First-principles data

DLPNO-CCSD(T)/CBS//B3LYP-D4 plus ωB97M-V/SMD solvation predicts that the oxidative attack of ClO⁻ on the Si–Si bond of the Si(SiH3)F2–SiH3 cluster model of Si in water (1 M etchant, +3 explicit H2O, multi-step oxidation) (remark: this method missed its lab check; no saddle was found, so a constrained structure stands in for it) has a ΔG_TS1 relative to the sum of the isolated reactants (Si–O bond making, T = 25 °C) of 41.0 kJ mol⁻¹.
DFT-HSE06 gives N substituting for S in free-standing monolayer 2H-WS2 (remark: such sites, shapes and spins missed their lab check) a net magnetic moment from spin at q = -1 of 0.0 μ_B, a nearest-neighbor distance of the N atom (to W) in the -1 charge state of 2.01 angstrom and a Bader charge of the N atom in charge state -1 of -1.31 e.
PBEsol + dilute-defect thermodynamics with r2SCAN vibrations gives a silicon self-interstitial (Si_i) in CaSi2 (calcium disilicide) (space group R-3m) (near-⟨010⟩ Si-Si split interstitial on the Si site) (remark: not checked against measurements) a lg c_d at thermal equilibrium, 400 °C, stoichiometric material, c_d per lattice site of -10.7, a log10 of the equilibrium defect concentration per lattice site at 400 °C with 0.2 at.% excess Ca of -15.6 and a log10 of the equilibrium defect concentration per lattice site at 400 °C with 0.2 at.% excess Si of -8.8.
rev-vdW-DF2 with HSE06 band edges predicts that substitutional molybdenum on the aluminum site (MoAl) in CuAu-I Ga0.5Al0.5As (ordered compound, μ_i set to the pure elements) (remark: not checked against measurements) has a defect formation energy at mid-gap of 3.26 eV and a thermodynamically stable charge state at E_F = E_VBM + E_g/2 of 0.00 e.
DFT-r2SCAN gives an In atom (bonded to 6 O; 2.38 Å from the defect) at interstitial H (charge -1; as a hydroxyl; nearest metals Ga at 2.3 Å, In at 2.4 Å, Zn at 2.7 Å, In at 2.7 Å and Zn at 2.8 Å) in a-In–Ga–Zn–O with cation ratio In:Ga:Zn = 2:1:2 (remark: such values missed their lab check, which had only other elements; a learned potential made the glass; it may ionize in a larger cell; metals trap two of the electrons, and in HSE06 such forms are almost never as stable as charge +1) a C_Q(¹¹⁵In) of 236 MHz and a η_Q of 0.05.
HSE06+D3(BJ)//r2SCAN+rVV10 gives Ag/MgO(100) (single adatom, bare surface) (prior to any reaction with the substrate) (remark: the same calculation in r2SCAN+rVV10 missed its lab check) an energy gain on adsorption of an isolated atom, E(slab) + E(free atom) − E(adatom/slab) of 0.71 eV.
scalar-relativistic r2SCAN predicts that an isolated B⁰–Mg⁰ atom pair (lowest unrestricted SCF solution located) has a net number of unpaired spins at a separation of 1.3 Å of 3, a net number of unpaired spins at a separation of 1.4 Å of 3, a net number of unpaired spins at a separation of 1.5 Å of 3, a net number of unpaired spins at a separation of 1.6 Å of 3 and a net number of unpaired spins at a separation of 1.8 Å of 3.
ωB97X-D3(BJ) gives gaseous Mo(C2H4)(CO)⁻ (doublet, anion of: carbonyl(ethylene)molybdenum) (remark: a ground state's spin is unsure) a zero-point vibrational energy of 1.628 eV.
HSE06 ΔSCF on r2SCAN+rVV10 geometries gives a surface O atom (bonded to 2 Hf, and to Si of the adsorbate; level with the adsorbate-free surface's top heavy atom) beside the adsorbed product of the step SiMe3Cl → SiMe3* + Cl* on bare m-HfO2(-111) surface (areal coverage of 0.76 per square nanometer) (remark: its lab check passed, but had no case like this; the product may have lower forms) an O 1s core ionization energy (relative to the vacuum level of the surface with no adsorbate, calibrated using one experimental peak) of 536.04 eV and an O 1s relative binding energy (substrate line set to zero) of 0.56 eV.
r2SCAN+rVV10 predicts that a C atom (in C2H5S; bonded to 3 H and C) of the adsorbed product of the step OH* + EtSH → SEt* + H2O on hydroxyl-covered hexagonal La2O3(0001) bearing 10.0 OH groups per square nanometer (areal coverage of 0.83 per square nanometer) (remark: one of several forms of this termination; the surface is metastable, as it has a lower form; the product may have lower forms) has a C–H bond length of 1.09 angstrom, a bonded C–C distance of 1.52 angstrom and a height above the topmost non-hydrogen atom of the adsorbate-free surface of 2.6 angstrom.
PBEsol at r2SCAN's lattice predicts that the carbon–fluorine complex (CSi–FO) in quartz (silicon(IV) oxide) (space group P3_221) (C1 geometry, q = -1) has an average distance between the defect C atom and 2 neighboring O atoms of 1.404 angstrom and a F-Si bond distance at the defect site of 1.669 angstrom.
DD-PBE0 gives V_OH defect (one H inside an O vacancy) in a-In-Ga-Zn-O with In:Ga:Zn = 4:2:3 (site-averaged, E_F at the CBM, relative to ½O2 and ½H2) (remark: a learned potential made the glass; not checked against measurements) a formation energy in charge state +1 of 3.40 eV.